DFT results

[GGA-PBEsol] hexagonal HfAuAl (#187): bulk modulus = 148 GPa
[HSE] CdSiP2 (I-42d), Bi substituting for Cd, 1 in 10: calculated widest gap near the Fermi level = 0.535 eV, calculated gap between filled and empty levels = 0.113 eV, net spin moment of the cell = 1 μB, largest spin moment on one atom = 0.206 μB; vs measured: undoped CdSiP2 (chalcopyrite, I-42d): band gap 2.2 eV (298 K)
[r²SCAN] TeSe5 (C2), (100) surface, 5.3 Å film: ionization energy = 5.97 eV
[LDA] monoclinic CuAl₇ (#8), lead atom occupying an aluminum lattice site (Pb_Al) (next to 8 Al and 4 Cu), substitution level 1/42 (remark: doubtful: it includes the strain energy of another functional's geometry): substitution energy = 1.33 eV